Simulation summary

La on In's site in InAl7N8 (Cm) (an ordered alloy) was studied in DD-RSH-CAM (remark: a charge may not be stable), where its zero-phonon line for electron capture in charge state +1 equals 3.91 eV, its lattice reorganization energy λ (e⁻ capture, initial q = +1) equals 0.80 eV, its avg. phonon energy (e⁻ capture at q = +1) equals 69 meV, its Huang–Rhys factor S (lower bound, electron capture, q = +1) equals 11.5, its classical barrier for electron capture by multiphonon emission at a center of charge +1 equals 3.04 eV and its emission peak energy for radiative electron capture in charge state +1 equals 3.12 eV.
The reaction B-C + NH3 → B-NH2 + H-C of one molecule with one B-C bond in amorphous SiBCN with 8% H (modelled as Si28B24N54C8H10) (at one 1.57 Å bond picked as typical, with the attacked B bonded to 2 N and 1 C, and the leaving C to 2 B and 2 Si at angles of 108°, 113° and 114° to the bond) was studied in r²SCAN on r²SCAN+rVV10 geometries (remark: barely checked against measurements; the glass is a bond-switching model; this glass's gap and easiest reactions may be those of defects; probably about 0.2 eV too low, to judge by coupled cluster on molecules), where its ΔE‡ (relative to the separated gas molecule and glass) equals 2.06 eV and its E_act with respect to the molecule's most favorable state next to the bond equals 2.07 eV.
The initial uptake of tricarbonyl(trimethylenemethane)ruthenium after the inhibitor acetic acid (100 Pa; a layer with a one-molecule gap in each cell wherever it stays) on surface pair a-Si3N4 (NH2 at 4.3 nm⁻², NH at 4.3 nm⁻²) versus a-SiO2 (OH at 4.1 nm⁻²) (precursor at 10 Pa) was studied in transition-state theory on rev-vdW-DF2//r²SCAN+rVV10 (no better than guessing on published processes) (remark: this method missed its lab check on sticking probabilities; first steps on ideal surfaces, not a film's selectivity; one patch of a glass that a learned potential made; the limits are for a further step that takes 1 s or no time; the reference surface relaxed to a lower form; the slab has a lower form; this approach missed its lab check on selectivity; uptake on Si3N4 may be too low), where its lower limit of log10 of the uptake rate on Si3N4 over that on SiO2 at 150 °C equals -4.0 and its upper limit of log10 of the uptake rate on Si3N4 over that on SiO2 at 150 °C equals -0.4.
Within r²SCAN+rVV10, a Ge atom (in Cl3GeH2HfO3; bonded to 3 O, and to O of the surface) of the adsorbed product of the step Ge-O-H* + HfCl4 → Ge-O-HfCl3* + HCl (earlier: GeCl4 binds at O-H and loses Cl as HCl, then H2O replaces the grafted group's Cl with OH, releasing HCl (three times)) on low-cristobalite SiO2 (101) facet terminated by single silanols at 4.9/nm² (coverage 0.61 per nm²) (remark: the product may have lower forms) is found to have a smallest bond length d(Ge–O) of 1.73 angstrom, a longest Ge–O bond of 1.75 angstrom, a r(Ge_ads–O_surf) of 1.78 angstrom and a Δz above the uppermost heavy atom of the adsorbate-free surface of 1.1 angstrom.
Within r²SCAN, an O atom (bonded to 2 In, 1 Ga and 1 Zn; 2.88 Å from the defect) at interstitial H (charge -1; as H on metal; nearest metals In at 1.8 Å, Zn at 1.8 Å, In at 2.8 Å, Zn at 2.8 Å and Zn at 3.0 Å) in amorphous multicomponent oxide with In, Ga and Zn cations in a mole ratio of 3:1:2 (remark: not checked against measurements; a learned potential made the glass; usually not the lowest form at this charge; includes a lasting rearrangement of the glass; without the cell's charged background, about 0.2 eV higher per unit of positive charge; with the core hole its sign may differ) is found to have an O 1s binding energy shift without final-state effects, relative to the O average in the defect-free film of 0.66 eV and an O 1s binding energy shift in the initial-state approximation, relative to the same atom without the defect of 0.09 eV.
Within HSE06, an N dangling bond (backed by three Al) with O in place of the N near the interface of Al2O3 on Al0.25Ga0.75N(0001) (1.3 Å into the Al0.25Ga0.75N from interface 2, the N face, (000-1), of Al0.25Ga0.75N against Al2O3) (remark: one site in one model; this method missed its lab check) is found to have a defect transition level (+1/0) above E_V of Al0.25Ga0.75N of 0.68 eV.
Within HSE06//r²SCAN+rVV10, the reaction H2O(g) → O(surface) + H2(g) on (2×1)-reconstructed Si0.5Ge0.5(100) surface with every dimer atom capped by a single H, after adsorbing 19.6 × 10¹⁴ O atoms/cm² (1.23 nm² cell) (remark: r2SCAN+rVV10 missed its lab check on metals; a rebuilt layer, which a real surface needn't reach; one random arrangement of the alloy) is found to have an average reaction energy from zero to this coverage of -0.96 eV.
the gas-phase dissociative electron attachment e⁻ + iPrOH → OiPr⁻ + H (parent molecule: isopropanol) was studied in r²SCAN-D4//ωB97X-D3(BJ) (remark: not checked against measurements), where its thermochemical onset at 0 K equals 2.55 eV.
The etch step H(g) → H (on its neighbour Ge), with the surface's Ge-Ge parted (the first reaction of H• near the Ge-Ge back bond of (*Ge)2(*GeCl)GeCl) on germanium (100)-(2×1) with a single chlorine on each dimer atom (1.28 nm² cell) was studied in r²SCAN+rVV10, where its zero-point energy correction to the pre-reaction adsorption energy equals 0.03 eV and its difference in zero-point vibrational energy between the product and the separated reactants equals 0.18 eV.
A carbon-on-magnesium substitution in periclase (magnesium monoxide) (charge -2, 2 unpaired electrons, C relaxed off the site, like an interstitial beside a vacancy, no free-carrier scattering, 1e20 defects/cm³) was studied in HSE06 (partly with r²SCAN force constants) + T-matrix and Boltzmann transport (remark: the same calculation in r2SCAN missed its lab check on dopants that give free carriers; leaves out scattering by the defect's spin or reorientation), where its mean phonon-defect scattering rate at 2 THz (mass perturbation only) equals 0.023 ns⁻¹, its mean phonon-defect scattering rate at 3 THz (mass perturbation only) equals 0.12 ns⁻¹, its mean phonon-defect scattering rate at 4 THz (mass perturbation only) equals 0.37 ns⁻¹, its mean phonon-defect scattering rate at 6 THz (mass perturbation only) equals 2.0 ns⁻¹, its mean phonon-defect scattering rate at 8 THz (mass perturbation only) equals 8.5 ns⁻¹ and its mean phonon-defect scattering rate at 12 THz (mass perturbation only) equals 14 ns⁻¹.
The reaction O-H* + Hf(OtBu)4 → O-Hf(OtBu)3* + tBuOH (Hf(OtBu)4 = tetrakis(tert-butoxo)hafnium) on OH-terminated amorphous HfO2 (6.7 OH nm⁻²) (2.39 nm² cell, gas at 10 Pa) was studied in transition-state theory on r²SCAN+rVV10 (remark: this method missed its lab check on sticking probabilities; includes a surface proton's move; one patch of a glass that a learned potential made), where its log10 of the site-normalized net reaction rate in s⁻¹ at 150 °C, with competing channels neglected equals 4.1, its log10 of the site-normalized net reaction rate in s⁻¹ at 250 °C, with competing channels neglected equals 4.0, its log10 of the site-normalized net reaction rate in s⁻¹ at 350 °C, with competing channels neglected equals 4.0 and its log10 of the site-normalized net reaction rate in s⁻¹ at 450 °C, with competing channels neglected equals 4.0.
Within HSE06, a copper-on-zirconium substitution in hafnium zirconate (P-1, #2) (an ordered alloy, with the pure elements as reservoirs) (remark: a hybrid suits this metal reservoir poorly; not checked against measurements) is found to have a defect formation energy of the -2 charge state for E_F at the valence band edge of 14.88 eV and a defect formation energy of the -3 charge state for E_F at the valence band edge of 19.18 eV.
Within LAK, BaCd (Pm-3m, #221) (r2SCAN structure) is found to have a ρλ at constant λ of 15.8 ×10⁻¹⁶ Ω m².
the cleavage of the Si–O bond by aqueous OH⁻ in the Si(OSiH3)F2-OSiH3 cluster model of SiO2 (3 further explicit waters, etchant at 1 mol/L, associative path) was studied in ωB97M-V/SMD//B3LYP-D4 (remark: this method missed its lab check; the change with temperature is unreliable), where its ΔG‡ at 80 °C (maximum rise in G from the reactants or any prior minimum) equals 66.5 kJ/mol and its log₁₀(k_TST/s⁻¹) per bond (80 °C, [etchant] = 1 M) equals 3.0.
Within scalar-relativistic r²SCAN, an isolated pair of neutral B and I atoms (lowest electronic state found, spin-unrestricted) is found to have a N↑ − N↓ at 0.5 Å separation of 2, a N↑ − N↓ at 0.6 Å separation of 2, a N↑ − N↓ at 0.7 Å separation of 2, a N↑ − N↓ at 0.8 Å separation of 2, a N↑ − N↓ at 0.9 Å separation of 2 and a N↑ − N↓ at 1 Å separation of 2.
Within ωB97M-V/C-PCM//B3LYP-D4, the cleavage of the Ge–Si bond by aqueous OH⁻ in the Ge(SiH3)2(OH)-SiH3 cluster model of SiGe (3 further explicit waters, etchant at 1 mol/L, direct path with no adduct) (remark: this method missed its lab check; the change with temperature is unreliable; ωB97M-V's barriers for Ge and SiGe are far above those from measured etch rates) is found to have a log₁₀(k_TST/s⁻¹) per bond (80 °C, [etchant] = 1 M) of -1.1.
the reaction CH3OH* + O* → CH3O* + OH* on the Ru(10-11) surface was studied in harmonic transition-state theory on r²SCAN+rVV10//rev-vdW-DF2 (remark: the same calculation in rev-vdW-DF2 missed its lab check on barriers), where its 200 °C forward rate constant per site at unit coverages, log10(k/s⁻¹) equals 10.6, its 300 °C forward rate constant per site at unit coverages, log10(k/s⁻¹) equals 10.8, its 400 °C forward rate constant per site at unit coverages, log10(k/s⁻¹) equals 11.0 and its log10 of the backward rate constant in site⁻¹ s⁻¹ at 300 °C and unit coverages equals 7.1.
polar orthorhombic (Pca21) HfO2 with Sc on 12.5% of the cation sites and Ta on 12.5% of the cation sites (stress-free, one quasi-random Hf24Sc4Ta4O64 cell) was studied in HSE06, where its mean static dielectric constant at fixed strain equals 22.1, its static k value along the long a-axis at fixed strain equals 19.4, its ε_22(0), electronic plus ionic, at fixed strain equals 23.9 and its ε_33^S (static, polar axis c) equals 22.8.
Within r²SCAN+rVV10, the etch step *WOCl2 + *Cl → WOCl3(g) (the W is an adatom, and takes Cl from the terrace) on W(110) with its terrace covered by 5.3 Cl per nm² (1.13 nm² cell) (remark: not checked against measurements; the open-shell product is less sure) is found to have a reaction energy to the separated products of 5.15 eV, a product desorption energy of 4.71 eV and a negative of the adsorption energy of the gaseous product in its most stable adsorbed form found of 5.04 eV.
Within harmonic transition-state theory on r²SCAN+rVV10//rev-vdW-DF2, splitting of chemisorbed CH3CHCH2 into adsorbed CH3CHCH and a hydrogen adatom on Si-terminated TaSi2(10-12) (remark: the same calculation in rev-vdW-DF2 missed its lab check on barriers) is found to have a decadic logarithm of the forward rate coefficient in s⁻¹ at 200 °C of 5.6, a decadic logarithm of the forward rate coefficient in s⁻¹ at 300 °C of 7.0, a decadic logarithm of the forward rate coefficient in s⁻¹ at 400 °C of 7.9, a log10 of the backward rate constant in site⁻¹ s⁻¹ at 300 °C and unit coverages of 4.4 and a log10 of the reaction probability per incident gas molecule at 300 °C of -0.7.
The reaction Li* + F* + 2 CO(g) → Li vacancy + LiF(CO)2(g) at a top Li atom (originally bonded to 5 F) on LiF(100) (1.18 nm² cell) was studied in ωB97M-V//r²SCAN+rVV10 (remark: not checked against measurements), where its total reaction energy per atom removed equals 3.53 eV.
a 3-layer stack of InSe in AbbA CaaC AbbA stacking (sites lettered from the bottom, anions in capitals, doped by two symmetric gates, carriers at 300 K, atoms held fixed) was studied in rev-vdW-DF2 (remark: not checked against measurements; rough if the carriers fill a light pocket), where its Fermi level (VBM set to zero) when doped with 3×10¹³ holes per square centimetre equals 13 meV, its Fermi level (VBM set to zero) when doped with 1×10¹³ holes per square centimetre equals 49 meV, its Fermi level (VBM set to zero) when doped with 0.3×10¹³ holes per square centimetre equals 82 meV, its Fermi level (CBM set to zero) when doped with 0.3×10¹³ electrons per square centimetre equals 65 meV, its Fermi level (CBM set to zero) when doped with 1×10¹³ electrons per square centimetre equals 144 meV and its Fermi level (CBM set to zero) when doped with 3×10¹³ electrons per square centimetre equals 404 meV.
Within LAK, ZrMoSi (Pnma, #62) (r2SCAN structure, axes b < a < c) is found to have a ballistic conductance per unit area across the (111) plane of 0.306 ×10¹⁵ S/m².
Within BEEF-vdW on rev-vdW-DF2 geometries, an ordered monolayer of the alkyne C8H6 (R-C≡CH → RCC* + ½ H2, R = phenyl) on (111) face of bare copper (3.64 molecules per nm², 1 per cell) (remark: not checked against measurements) is found to have an energy of reaction per attached molecule starting from the unfunctionalised substrate and the gas (negative if downhill) of -0.63 eV and a bare-substrate work function of 4.98 eV.
the reaction C2H4* → 2 CH2* on Si-terminated C49-TiSi2(021) (axes a < c < b) was studied in RPBE//rev-vdW-DF2 (remark: not checked against measurements), where its Δ_rE for separately adsorbed species equals 0.10 eV.
polar orthorhombic (Pca21) ZrO2 with Ti on 6.25% of the cation sites ((111) film at 0% biaxial strain, one quasi-random Zr30Ti2O64 cell, single domain, axis 1 the long one and 3 along the polarization as counted from fluorite) was studied in r²SCAN (remark: not checked against measurements), where its elastic stiffness C44 equals 81 GPa, its elastic stiffness C55 equals 68 GPa and its elastic stiffness C66 equals 112 GPa.
A Si atom (bonded to 2 H and 2 N, and to Si of the surface) of intact adsorbed SiH2(NMe2)2 on clean Si(100)-p(2×2) surface with asymmetric dimers (coverage 0.85 per nm²) was studied in r²SCAN ΔSCF on r²SCAN+rVV10 geometries (remark: not checked against measurements; partly dissociated, with a bond stretched by over 18%), where its core-level Si 2p3/2 binding-energy shift (relative to Si bonded to 2 H and 2 N in gaseous SiH2(NMe2)2) equals -0.75 eV, its initial-state part of the Si 2p3/2 shift (relative to Si bonded to 2 H and 2 N in gaseous SiH2(NMe2)2) equals 1.89 eV and its final-state (screening) part of the Si 2p3/2 shift (relative to Si bonded to 2 H and 2 N in gaseous SiH2(NMe2)2) equals -2.64 eV.
F at a vacancy trap on the Ni sublattice of nickel monosilicide (Pnma, #62) (F next to 2 Si, including the vacancy's formation, F taken from HF with release of H2, removed Ni referred to the pure element) was studied in PBEsol on rescaled r²SCAN geometries (remark: not checked against measurements), where its solution energy without ZPE correction equals 3.71 eV and its solution energy with zero-point vibrational energy (ZPVE) evaluated at the r2SCAN level equals 3.65 eV.
A Ga atom (with a share of the trapped electrons; neighbours O at 1.86, 1.87 and 1.87 Å; nearest metal Ga at 2.58 Å; 1.6 Å from the defect) at an O vacancy (charge 0; the missing O was bonded to 2 Ga and 1 Zn; nearest metals Ga at 1.5 Å, Ga at 1.6 Å, Zn at 2.1 Å, Zn at 3.4 Å and Ga at 3.5 Å) in amorphous multicomponent oxide with In, Ga and Zn cations in a mole ratio of 1:2:1 was studied in r²SCAN ΔSCF (remark: not checked against measurements; a learned potential made the glass), where its ΔBE(Ga 2p) relative to the Ga mean in the defect-free film equals -0.41 eV.
Within r²SCAN+rVV10, Sr-doped polar orthorhombic HfO2 (Pca2₁) with Sr on 3.12% of cation sites and charge-compensating vacancies on 1.56% of O sites ((001) film at +1% biaxial strain, one quasi-random Hf31SrO63 cell) is found to have a cell volume normalized per cation site of 33.83 Å³, a mean displacement of the anions along the polar axis from the cubic fluorite positions of 0.273 angstrom and a mean in-plane stress (tensile positive) of 4.4 GPa.
aluminium (Fm-3m, #225) (in shear on (110) along [001], other stresses relaxed) was studied in PBEsol, where its shear stress based on instantaneous area at a shear strain γ of 1.4% equals 0.52 GPa, its shear stress based on instantaneous area at a shear strain γ of 3.5% equals 1.29 GPa, its shear stress based on instantaneous area at a shear strain γ of 7% equals 2.56 GPa, its shear stress based on instantaneous area at a shear strain γ of 10.5% equals 3.86 GPa, its shear stress based on instantaneous area at a shear strain γ of 14% equals 5.06 GPa and its shear stress based on instantaneous area at a shear strain γ of 17.5% equals 6.21 GPa.
An O atom (bonded to 2 In and 1 Zn; 3.02 Å from the defect) at interstitial H (charge +1; as a hydroxyl; nearest metals Ga at 2.5 Å, Ga at 2.6 Å, In at 2.6 Å, In at 2.7 Å and In at 2.7 Å) in non-crystalline InGaZnO4 formed by cooling at 3 kelvin per picosecond was studied in LAK on r²SCAN geometries (remark: such values missed their lab check; a learned potential made the glass), where its electric quadrupole coupling constant C_Q of the O-17 nucleus equals 3.96 MHz.